Calculated properties

Task: estimate the HSE06+BSE result for InAgC4N4 (P-43m).
Answer: lowest direct exciton binding energy 2.017 eV, photon energy of the first optically allowed exciton resonance 3.952 eV and BSE refractive index at 589 nm 1.641

Task: estimate the HSE06+BSE result for RbCsHOCl (P1).
Answer: lowest direct exciton binding energy 0.965 eV, photon energy of the first optically allowed exciton resonance 3.913 eV and BSE refractive index at 589 nm 1.711

Task: estimate the HSE06+BSE result for AgLaCs2Br6 (Fm-3m) (remark: doubtful).
Answer: lowest direct exciton binding energy 1.104 eV and BSE refractive index at 589 nm 1.948

Task: estimate the HSE06+BSE result for calcium tungsten oxide (I41/amd).
Answer: lowest direct exciton binding energy 1.833 eV, photon energy of the first optically allowed exciton resonance 4.470 eV and BSE refractive index at 589 nm 1.903
As measured, CaWO4 (scheelite, I41/a) has a refractive index of 1.92 (at 589 nm, mean index).

Task: estimate the HSE06+BSE result for TiLa2BaO6 (R3) (remark: doubtful).
Answer: lowest direct exciton binding energy 0.902 eV, photon energy of the first optically allowed exciton resonance 4.356 eV and BSE refractive index at 589 nm 2.200

Q: What does G0W0+BSE give for silicon dioxide (C2) (-1.6% biaxial strain in the (010) plane)?
A: The lowest direct exciton binding energy is 1.319 eV and the BSE refractive index at 589 nm is 1.476.
Measurements on unstrained SiO2 (quartz, P3121) find a refractive index of 1.55 (average index). Measurements on unstrained SiO2 (α-quartz, P3121) find an exciton binding energy of 0.6 eV (single crystal, approximate, absorption edge minus first exciton peak).

Task: estimate the HSE06+BSE result for SrWO4 (P2/c).
Answer: lowest direct exciton binding energy 1.408 eV, photon energy of the first optically allowed exciton resonance 3.677 eV and BSE refractive index at 589 nm 2.099
Measurements on SrWO4 (scheelite, I41/a) find a refractive index of 1.8897 (single crystal, at 632.8 nm, in the basal plane, minimum deviation prism).

Q: What does HSE06+BSE give for CdB2GeO6 (R-3)?
A: The lowest direct exciton binding energy is 0.448 eV, the photon energy of the first optically allowed exciton resonance is 5.357 eV and the BSE refractive index at 589 nm is 1.889.